## FePd2Cu (space group P4/mmm)
r²SCAN+rVV10 results
calculated bandgap: 0.00 eV

## ordered CGe0.5Si3.5 (space group R3m)
HSE06 results
calculated bandgap: 0.00 eV

## Pb3ZnS4 (space group Amm2)
HSE06 results
calculated bandgap: 1.19 eV

## Ba3PbSn2O9 (space group P-3m1)
HSE06 results
calculated bandgap: 1.48 eV